Formula & Space group & Case & Method & Result \\
\hline
Ag3ZnO2 & P-4m2 & - & r2SCAN & crystal density 7.98 g/cc; energy relative to competing phases 109 meV per atom; cohesive energy (E$_{coh}$) 3.15 eV/atom; DOS at the Fermi level 0.53 per eV per atom \\
orthorhombic CuPtS$_{2}$ & Pmmm, No. 47 & - & r2SCAN+rVV10 & volume 18.2 A^3/atom \\
MgAl2Se4 & R-3m & reaction: release_Se & the RPA on a reaction (on r2SCAN's orbitals) & RPA energy of the decomposition reaction yielding solid selenium 1.81 eV per Se atom \\
Na4CdO3 & P-1 & - & r2SCAN+rVV10 & net magnetization 0.00 μ_B/atom \\
triclinic IrSbTe$_{4}$ & P-1, No. 2 & - & r2SCAN+rVV10 & crystal density 8.13 g/cc; energy relative to competing phases 41 meV per atom; cohesive energy (E$_{coh}$) 3.61 eV/atom; DOS at the Fermi level 0.34 per eV per atom \\
Ruddlesden-Popper SrLa$_{2}$Al$_{2}$O$_{7}$ & - & - & HSE06 & calculated smallest valence-to-conduction band separation at the same k-point 4.73 eV; crystal density 6.14 g/cc; energy relative to competing phases 8 meV per atom \\
monoclinic IrSb$_{3}$O$_{6}$ & C2/c, No. 15 & NSP calculation & r2SCAN+rVV10 & crystal density 8.56 g/cc; cohesive energy (E$_{coh}$) 4.50 eV/atom; DOS at the Fermi level 0.179 per eV per atom \\
Li6BeI8 & Fm-3m & (110) surface & r2SCAN & valence band maximum below the vacuum level 6.22 eV \\
tetragonal BaNi$_{2}$Cu$_{2}$Au$_{2}$ZnSn$_{2}$ & I4/mmm, No. 139 & - & r2SCAN & crystal density 9.36 g/cc; energy relative to competing phases 72 meV per atom; cohesive energy (E$_{coh}$) 3.71 eV/atom; DOS at the Fermi level 0.55 per eV per atom \\
monoclinic ZnMoO$_{4}$ & - & - & r2SCAN & net magnetization 0.00 μ_B/atom \\
Ca5P3 & P63/mcm & (0001) surface & r2SCAN+rVV10 & work function φ 1.69 eV \\
monoclinic ScIrSbTe$_{5}$ & C2/m, No. 12 & - & r2SCAN+rVV10 & crystal density 7.31 g/cc; energy relative to competing phases 59 meV per atom; cohesive energy (E$_{coh}$) 3.97 eV/atom; DOS at the Fermi level 0.21 per eV per atom \\
B22C7 & P1 & - & HSE06 & calculated E$_{g}$ 4.06 eV \\
LiMn2N3 & R-3m & double counting: following, bands: pbesol, kelvin: 600 & PBEsol+DMFT at 600 K & spectral weight on magnetic ions normalised to the total at the poorer edge of the DMFT energy gap, assigned 0 if there is no gap or a broad band sets it 0.00 %; mean long-time local moment on manganese in dynamical mean-field theory 1.30 Bohr magnetons \\
orthorhombic Y$_{2}$Si$_{3}$ & Imm2, No. 44 & - & r2SCAN & net magnetization 0.00 μ_B/atom \\
orthorhombic NiRh$_{4}$Bi$_{5}$ & Cmcm, No. 63 & - & r2SCAN+rVV10 & volume 20.9 A^3/atom \\